{"compound": "ZrTe2", "system": "two-dimensional structure", "method": "LDA", "lowest optical phonon at the zone centre (negative if imaginary) [cm⁻¹]": 99.41}